the gas-phase dissociative electron attachment e⁻ + MnCp(CO)2(PH3) → MnCp(CO)2⁻ + PH3 was studied in ωB97M-V//ωB97X-D3(BJ) (remark: not checked against measurements; the double hybrid and the other functionals disagree), where its 0 K thermochemical limit for the reaction equals 0.16 eV.
Within r2SCAN+rVV10//rev-vdW-DF2, Al(C2H5)Cl* → Al(C2H5)* + Cl* over the clean Al-terminated D023-ZrAl3(110) surface (remark: the same calculation in rev-vdW-DF2 missed its lab check) is found to have an activation energy from the adsorbed reactant of 0.16 eV.
Within LDA, an SnS-type monolayer of SiGeTe2 (Si and Te above, Ge and Te below) (displacement oriented along the diagonal, cell and atoms relaxed) (remark: not checked against measurements; the gap closes, so it's sensitive to the k-mesh) is found to have an E_tot w.r.t. the polar form of 5.77 meV per 4-atom cell.
Within r2SCAN+rVV10, Al-doped polar orthorhombic ZrO2 (Pca2₁) with Al on 12.5% of cation sites and charge-compensating vacancies on 3.12% of O sites (0% biaxial strain relative to the polar phase's (111) plane, lowest-energy orientation for this phase, one Zr28Al4O62 SQS cell) (remark: the best-oriented polar phase is strongly distorted) is found to have an effective coordination number of aluminum of 5.1, a mean bond length around Al of 1.892 angstrom, an effective coordination number of zirconium of 6.3, a mean bond length around Zr of 2.128 angstrom, an effective coordination number of oxygen of 3.1 and a mean bond length around O of 2.089 angstrom.